DFT results

LAK predicts that Ti2TaNbO8 (Immm) (remark: doubtful: it includes the strain energy of another functional's geometry) has an energy of mixing from TiNbO4 and TiTaO4 in the Cmmm structure of -13.36 meV/atom.